* bare Mo(110) surface, surface Mo atom (bonded to H and 10 Mo; level with the adsorbate-free surface's top heavy atom; one of 2 alike) beside the adsorbed product of the step N2H4 → NHNH2* + H* (N2H4 dissociates at a bond to H), coverage 0.89 per nm²: r2SCAN+rVV10 (remark: the product may have lower forms) bond length Mo-H 2.03 Å, shortest bond length Mo-Mo 2.64 Å, longest bond length Mo-Mo 3.14 Å